Computed values

* (10-11)-oriented Ce2N2Se surface (P-3m1), 6.1 Å film: DFT-PBEsol ionisation energy 2.76 eV